Task: estimate the r²SCAN result for ordered Mg0.2Zn0.8Zr in P4/mmm, no. 123.
Answer: reflectance at 450 nm 55 %, reflectance at 550 nm 59 %, reflectance at 633 nm 58 % and reflectance at 650 nm 57 %

Q: What does r²SCAN give for HfZrCu2Ga2 in P-6m2, no. 187?
A: The reflectance at 450 nm is 44 %, the reflectance at 550 nm is 49 %, the reflectance at 633 nm is 53 % and the reflectance at 650 nm is 54 %.